First-principles data

Task: estimate the SevenNet-0 (machine-learned potential) result for tetragonal Cu$_{2}$S$_{4}$SiSr [I$\bar{4}$2m, #121].
Answer: lowest optical phonon at the zone centre (negative if imaginary) 29.04 cm⁻¹

Task: estimate the r2SCAN+D3(BJ) result for As2OS2 [P4/nmm].
Answer: lowest optical phonon at the zone centre (negative if imaginary) -262.0 cm⁻¹

Q: What does HSE06+D3 give for monoclinic ClGaO [P2$_{1}$/m, #11] (remark: doubtful: it relaxed to a cell whose proportions differ from the given one's by over 8%)?
A: The lowest optical phonon at the zone centre (negative if imaginary) is 57.91 cm⁻¹.

Q: What does GGA-PBEsol give for tetragonal ordered Zr$_{0.75}$Hf$_{0.25}$O$_{2}$ [I$\bar{4}$2m, #121]?
A: The lowest optical phonon at the zone centre (negative if imaginary) is 83.94 cm⁻¹, the lattice thermal conductivity across the c axis at 300 K is 4.030 W/(m K) and the lattice thermal conductivity along the c axis at 300 K is 3.198 W/(m K).

Q: What does GGA-PBEsol give for cubic Hf$_{2}$IrNi [Fm$\bar{3}$m, #225]?
A: The lowest optical phonon at the zone centre (negative if imaginary) is 65.51 cm⁻¹.

Q: What does MACE-MPA-0 (machine-learned potential) give for TiRh4Al3 [I4/mmm]?
A: The lowest optical phonon at the zone centre (negative if imaginary) is 111.5 cm⁻¹.

Task: estimate the r²SCAN result for tetragonal Ag$_{2}$MgSe$_{4}$Si [I$\bar{4}$2m, #121] ([001] axis strained uniaxially by -1.5%).
Answer: lowest optical phonon at the zone centre (negative if imaginary) 37.94 cm⁻¹

Task: estimate the PBE0 result for LiHg2BSe4 [I-4] (-3% biaxial strain in the (001) plane).
Answer: lowest optical phonon at the zone centre (negative if imaginary) 32.29 cm⁻¹

Q: What does rVV10 give for WOCl4 [I4] (+0.5% biaxial strain in the (001) plane)?
A: The lowest optical phonon at the zone centre (negative if imaginary) is 80.78 cm⁻¹.

Task: estimate the r2SCAN+D3(BJ) result for orthorhombic CuI [Cmme, #67].
Answer: lowest optical phonon at the zone centre (negative if imaginary) -58.58 cm⁻¹

Q: What does PET-OMAD-S (machine-learned potential) give for rhombohedral ordered InAs$_{0.25}$Sb$_{0.75}$ [R3m, #160] (keeping the In$_{4}$PSb$_{3}$ lattice)?
A: The lowest optical phonon at the zone centre (negative if imaginary) is 29.20 cm⁻¹.

Task: estimate the SevenNet-l3i5 (machine-learned potential) result for tetragonal Pt$_{2}$ScSi$_{2}$ [I4/mmm, #139] (keeping the ScNi$_{2}$Si$_{2}$ lattice).
Answer: lowest optical phonon at the zone centre (negative if imaginary) 90.06 cm⁻¹

Q: What does HSE give for trigonal NTi$_{2}$ [P$\bar{3}$m1, #164] (sheared by +2.4% between the [11$\bar{2}$0] and [1$\bar{1}$00] axes)?
A: The lowest optical phonon at the zone centre (negative if imaginary) is 191.6 cm⁻¹.

Q: What does r²SCAN give for Na2MnSnCl6 [R3]?
A: The lowest optical phonon at the zone centre (negative if imaginary) is 72.79 cm⁻¹.

Q: What does GGA-PBEsol give for monoclinic CaO$_{8}$P$_{2}$Zr [C2/m, #12]?
A: The lowest optical phonon at the zone centre (negative if imaginary) is 45.57 cm⁻¹, the mean electronic relative permittivity is 3.182 and the long-wavelength refractive index (mean over directions) is 1.784.

Task: estimate the GGA-PBEsol result for monoclinic AlY$_{2}$Zn$_{3}$ [Cm, #8].
Answer: lowest optical phonon at the zone centre (negative if imaginary) 69.65 cm⁻¹, electron-phonon coupling constant λ 0.387 and electrons' mean free path at 300 K 5.446 nm